formula, space group, system, functional, result
Br5Li3Rb2, "C2/m, #12", -, r2SCAN+rVV10, atomic volume 28.1 Å^3/atom
B2Hf2Zn, "Cmmm, #65", -, r²SCAN, real part of the dielectric constant at a wavelength of 633 nm 7.1; imaginary dielectric function ε_2(633 nm) 15
Ac2Br2Ge, "R-3m, #166", -, r2SCAN+rVV10, Ac 6d orbital occupancy per atom 1.8; Ac 5f orbital occupancy per atom 0.3; centre of gravity of the occupied Ac 5f states with respect to the top of the valence band -2.29 eV; Ge 4s orbital occupancy per atom 1.3; centre of gravity of the occupied Ge 4s states with respect to the top of the valence band -6.83 eV; Ge 4p orbital occupancy per atom 3.2
CoO9Ru2Sr3, "P-3m1, #164", -, r2SCAN+U, "band-gap shift per unit pressure -14.5 meV/GPa; computed bandgap volume deformation potential α_V 2.32 eV; computed direct band gap deformation potential ∂E_g,dir/∂ln V 1.30 eV; d ln M/d ln V 0.21; B 160 GPa"
Cm2SnI2, "P-3m1, #164", -, r2SCAN+rVV10, effective mass of holes in the a–b plane 0.80 m_e; hole eff. mass (c direction) 14 m_e
MgAu2Zn, Fm-3m, -, r²SCAN, shear modulus 26.0 GPa; E 72.3 GPa; Poisson's ratio ν 0.39; volumetric mass density 12.2 g/cm3; B 112 GPa; universal elastic anisotropy index 6.3
Rh3Sn2Y, "P6mm, #183", 119Sn Mössbauer resonance, r²SCAN, Sn isomer shift relative to CaSnO3 or SnO2 1.55 mm/s; nuclear quadrupole splitting of Sn 1.61 mm/s; main component V_zz of the EFG tensor at Sn -19.4 ×10²¹ V/m²; EFG asymmetry parameter η at the Sn site 0.00
In5Mn2Zr4, "P2/m, #10", -, r²SCAN, "plasma frequency ω_p 2.98 eV; root mean square (RMS) electron velocity on the Fermi surface 3.81 ×10⁵ m/s; figure of merit ρ_0λ 23.0 ×10⁻¹⁶ Ω m²; ω_p,min 1.98 eV; maximum plasma frequency 4.10 eV; resistivity scaling figure of merit ρλ for the best axis 13.2 ×10⁻¹⁶ Ω m²"